Computed values

alpha-cristobalite SiO2 (101) surface carrying 4.9 × 10¹⁴ single silanols/cm², band of the bend of OH bonded to Hf and Si (mixed with the Si-O stretch of O bonded to Hf and Si; 2 modes per cell) at the reacting site after the step O-HfBr3* + NH3 → O-HfBr2(NH2)* + HBr (earlier: HfBr4 binds at O-H and loses Br as HBr), 1.6 nm² cell by PBEsol (remark: not checked against measurements; another conformer than in r2SCAN+rVV10; the product may have lower forms; rough, from few k-points) -> absolute IR intensity A per cell (E ∥ surface, both directions summed) 420 km/mol